{"compound": "Ti replacing Si at the (011) twin boundary in C54-phase TiSi2", "system": "one antisite atom per 1.13 nm², with a the shortest axis and c the longest", "method": "r2SCAN meta-GGA", "remark": "not checked against measurements; the fracture surfaces are metastable", "Rice-Wang change in cleavage energy per antisite atom, negative when the antisite atom embrittles, with the atom at its minimum-energy site on either fracture surface [eV]": -0.90, "change in the work of separation per unit area for an antisite atom at its lowest-energy site on either of the two fracture surfaces [J m-2]": -0.13, "E_seg,FS (antisite, bulk TiSi2 substitutional site to most stable site on either fracture surface, negative if bound) [eV]": -0.98}
{"compound": "B2RuY", "space_group": "Pnma", "system": "r2SCAN cell and atomic positions, with c > a > b", "method": "r²SCAN + spin-orbit coupling", "ballistic conductance per unit area across the (111) plane [×10¹⁵ S/m²]": 0.317}
{"compound": "amorphous MgSiO3", "system": "reaction Mg-O + H2O → Mg-OH + H-O of one molecule with one Mg-O bond, mean over 3 typical bonds", "method": "PBE0-D3(BJ) on r²SCAN+rVV10 geometries", "remark": "the same calculation in r2SCAN+rVV10 missed its lab check on reaction energies; a learned potential made the glass; the search is unsure in glasses with a metal; many such bonds gave no path; at some sites the attacked bond doesn't fully break; at some sites the product is barely a minimum", "ΔE_rxn (vs. free molecule + empty glass, negative = favourable) [eV]": 0.54}
{"compound": "tetragonal polymorph of HfO2 (P42/nmc) with 50% of its cations replaced by Zr so that one cation plane normal to the polar phase's a axis is filled before the adjacent one is started", "system": "Hf16Zr16O64 periodic cell, no epitaxial constraint, relaxed lattice", "method": "GGA-PBEsol", "shortest edge length of the pseudo-cubic unit cell [Å]": 5.057, "intermediate-length cell edge in the pseudocubic setting [Å]": 5.057, "length of the longest pseudocubic cell edge [Å]": 5.173}
{"compound": "SiMe4 adsorbed on α-quartz SiO2(0001) with 9.7 geminal silanols per nm²", "system": "undissociated, 0.70 molecules/nm²", "method": "r²SCAN+rVV10", "shortest adsorbate-surface H(ads)···Si(surf) contact (non-bonded) [Å]": 3.10}
{"compound": "low-density a-InGaZnO4 (ρ = 4.75 g/cm³)", "system": "O atom (bonded to 1 In and 2 Ga; 2.97 Å from the defect) at an O vacancy (charge 0; the missing O was bonded to 1 In and 1 Ga; nearest metals In at 1.6 Å, Ga at 1.6 Å, In at 3.2 Å, Zn at 3.6 Å and Ga at 3.8 Å)", "method": "LAK on r²SCAN geometries", "remark": "such values missed their lab check; a learned potential made the glass", "¹⁷O quadrupolar coupling constant C_Q [MHz]": 5.78}
{"compound": "epsilon-CoSi", "system": "substitutional Ru on the Co site", "method": "GGA-PBEsol", "remark": "not checked against measurements", "Ω_rel [Å^3]": 5.6, "on-site magnetic moment of the solute [Bohr magnetons]": 0.0, "ΔM_tot (defective minus pristine cell) [Bohr magnetons]": 0.0, "rate of change of formation energy with (001) in-plane biaxial tensile strain [meV/%]": -102, "strain coefficient of the formation energy for uniaxial stress along [100], tension positive [meV/%]": -37}
{"compound": "amorphous In-Ga-Zn oxide (In:Ga:Zn = 4:1:1)", "system": "O atom (bonded to 1 In, 1 Ga and 1 Zn; 3.00 Å from the defect) at interstitial H (charge +1; as a hydroxyl; nearest metals Ga at 2.4 Å, In at 2.7 Å, In at 2.7 Å, Ga at 2.9 Å and Ga at 3.1 Å)", "method": "r2SCAN meta-GGA", "remark": "such values missed their lab check; a learned potential made the glass", "¹⁷O quadrupolar coupling constant C_Q [MHz]": 5.41, "quadrupolar asymmetry parameter ηQ": 0.11}
{"compound": "Pd 2-atom cluster supported on TiN(111) with a complete NH layer occupying the next layer of N sites", "system": "most stable structure located, not reacted with the substrate", "method": "GGA-PBEsol", "remark": "the same calculation in r2SCAN+rVV10 missed its lab check; an idealized termination; the flat form isn't level", "−E_form per atom of the adsorbed cluster, relative to isolated adatoms (positive = stable) [eV]": 0.29, "E_detach (one atom to an isolated adatom) [eV]": 0.59, "energy per metal atom referenced to the bulk phase of the metal [eV]": 2.57, "E_bind per atom, free-atom reference (positive = stable) [eV]": 1.87}
{"compound": "CuAu-I ordered InGaAs2", "space_group": "P-4m2", "system": "As on In's site, net spin 0 μB at charge +2 and 1 μB at charge +1", "method": "HISS + one-dimensional multiphonon theory with HSE06 coupling", "remark": "depends on where the coupling is taken; such values missed their lab check badly, and real capture can be far faster", "direct multiphonon-emission cross section for valence-band hole capture at 300 K, q = +1 [cm²]": 7.7e-20}
{"compound": "amorphous Al2O3 with 7.2 F per nm²", "system": "F atom (bonded to Al of the surface; one of 2 alike) of reacted NF3 (split into NO (with O from the slab, with no bond to the surface) and 3 × F (on Al)), coverage 0.90 per nm²", "method": "r²SCAN ΔSCF on r²SCAN+rVV10 geometries", "remark": "not checked against measurements; one small patch, and a learned potential made the glass; the surface is metastable, as it has a lower form; other products may be lower; less sure, as electrons probably drifted into a level that the hole pulls down", "F 1s XPS chemical shift referenced to the F atom bonded to N in the free NF3 molecule [eV]": -2.96, "final-state effect on the F 1s core-electron binding energy shift from F bonded to N in gaseous NF3 [eV]": -1.29}
{"compound": "tetragonal (P42/nmc) HfO2 with Ti on 6.25% of the cation sites", "system": "clamped to the polar phase's (111) plane at +3% biaxial strain, in its own lowest orientation, one quasi-random Hf30Ti2O64 cell", "method": "r²SCAN+rVV10", "remark": "this method missed its lab check; the tetragonal cell is distorted, and is tetragonal only on average", "average clamped static dielectric constant": 35.7, "clamped out-of-plane static dielectric constant, with the fourfold axis tilted about 55° from the normal": 26.3, "ε_min^S (static, smallest principal value)": 18.5, "intermediate principal value of the clamped static dielectric tensor": 32.8, "largest principal static dielectric constant at fixed strain": 55.7}
{"compound": "P42/nmc tetragonal HfO2, Y on 6.25% of cation sites, compensating O vacancies on 1.56% of O sites", "system": "Hf30Y2O63 SQS supercell, one configuration, matched to the polar phase's (111) plane at -3% biaxial strain, own lowest-energy orientation", "method": "r²SCAN+rVV10", "remark": "the tetragonal cell is distorted, and is tetragonal only on average", "mean Born effective charge on Y atoms [e]": 3.96, "mean Born effective charge on Hf atoms [e]": 5.04, "mean Born effective charge on O atoms [e]": -2.53}
{"compound": "gaseous YCl2Br⁺", "system": "doublet, cation of: bromodichloroyttrium", "method": "ωB97X-D3(BJ)", "shortest central atom–ligand distance d(Y–Cl) [Å]": 2.348, "longest center-to-ligand Y–Cl distance [Å]": 2.462, "Y–Br interatomic distance [Å]": 2.669, "smallest Br–Y–Cl bond angle [°]": 66, "widest angle at yttrium between Y–Br and Y–Cl bonds [°]": 115, "θ_Cl-Y-Cl [°]": 117}
{"compound": "an antiparallel bilayer of PtSe2 on HfS2 in AbC BaC stacking", "system": "sites lettered from the bottom, anions in capitals, strained to a common lattice", "method": "DFT-LDA", "remark": "not checked against measurements", "vacuum-aligned VBM (upper-side vacuum) [eV]": -5.791, "conduction band minimum relative to the top vacuum level [eV]": -5.516}
{"compound": "a Ge dangling bond (backed by three Ge) near the interface of GeO2 on Ge(001)", "system": "0.9 Å into the Ge from interface 1, total charge 0, reaction: Ge-H + H′2 → Ge-H′ + HH′", "method": "HSE06 + transition-state theory with a kT/h prefactor", "remark": "one path at one site in one model; not checked against measurements", "base-10 logarithm of the zero-point-corrected forward rate in s⁻¹ at 125 °C": -22.9, "base-10 logarithm of the zero-point-corrected forward rate in s⁻¹ at 400 °C": -8.1, "common logarithm of the zero-point-corrected back-reaction rate in s⁻¹ at 125 °C": -24.0, "common logarithm of the zero-point-corrected back-reaction rate in s⁻¹ at 400 °C": -8.7}
{"compound": "gas-phase reaction HfPh(NMe2)3 → Hf(NMe2)3 + Ph", "method": "PBE0-D3(BJ)", "r(Hf-C), leaving ligand, reactant geometry [Å]": 2.244, "total WMBO to the leaving ligand": 0.73, "relaxed force constant of the dissociating bond [N/m]": 185, "atoms-in-molecules (AIM) charge on the leaving ligand in the reactant [e]": -0.63, "vertical electronic dissociation energy (unrelaxed fragments) [kJ mol⁻¹]": 400}
{"compound": "gas-phase DEA reaction SiF2I + e⁻ → SiF2 + I⁻", "method": "CCSD(T)//ωB97X-D3(BJ)", "remark": "not checked against measurements", "minimum energy thermochemically required for the reaction at 0 K [eV]": -1.88}
{"compound": "β-Ga2O3", "space_group": "C2/m", "system": "Ni on Ga's site, octahedral Ga site, charge -1, 2 unpaired electrons, no free-carrier scattering, 1e20 defects/cm³", "method": "PBEsol (partly with r²SCAN force constants) + T-matrix and Boltzmann transport", "remark": "the same calculation in r2SCAN missed its lab check on dopants that give free carriers; leaves out scattering by the defect's spin or reorientation; the longest shear waves are probably too slow", "average defect scattering rate of 1 THz phonons from mass contrast alone [ns⁻¹]": 0.0023}
{"compound": "e + GeH(NH2) → H + Ge(NH2)+ + 2e (dissociative ionization, gas phase)", "method": "r²SCAN-D4//ωB97X-D3(BJ)", "remark": "not checked against measurements", "minimum energy thermochemically required for the reaction at 0 K [eV]": 9.83}
{"compound": "gas-phase reaction [InH2(SMe)]2 → 2 InH2(SMe)", "method": "a collision-limit estimate on ωB97M-V//PBE0-D3(BJ)", "remark": "not checked against measurements", "upper-bound log10 k(p→∞) at 200 °C, with k in s⁻¹": 1.8, "upper-bound log10 k(p→∞) at 300 °C, with k in s⁻¹": 4.8, "upper-bound log10 k(p→∞) at 400 °C, with k in s⁻¹": 6.9}
{"compound": "adlayer of acac on Si-terminated NiSi2(111)", "system": "1.54 nm² cell, acac: acetylacetonate", "method": "r²SCAN+rVV10//rev-vdW-DF2", "remark": "not checked against measurements", "average formation energy per adsorbate at a coverage of 0.7 nm⁻², relative to gas-phase CH4, H2O and H2 [eV]": 4.53, "average formation energy per adsorbate at a coverage of 1.3 nm⁻², relative to gas-phase CH4, H2O and H2 [eV]": 4.55, "average formation energy per adsorbate at a coverage of 2.0 nm⁻², relative to gas-phase CH4, H2O and H2 [eV]": 4.57, "average formation energy per adsorbate at a coverage of 2.6 nm⁻², relative to gas-phase CH4, H2O and H2 [eV]": 4.62, "average formation energy per adsorbate at a coverage of 4.6 nm⁻², relative to gas-phase CH4, H2O and H2 [eV]": 5.08, "average formation energy per adsorbate at a coverage of 5.2 nm⁻², relative to gas-phase CH4, H2O and H2 [eV]": 5.34}
{"compound": "amorphous mixed oxide of indium, gallium and zinc in the atomic proportions 1:2:1", "system": "O atom (bonded to 1 In and 2 Zn at 1.87 to 2.06 Å), sample 4, generated by quenching, no defect introduced", "method": "r²SCAN with semicore states", "remark": "such values missed their lab check; a learned potential made the glass", "¹⁷O quadrupolar coupling constant C_Q [MHz]": 4.28}
{"compound": "vapor-phase As(NH2)3 splitting into neutral As(NH2)2 and NH2 fragments", "method": "B2GP-PLYP-D3(BJ)//ωB97X-D3(BJ)", "remark": "not checked against measurements", "bond dissociation energy (BDE) at 0 K [eV]": 2.96}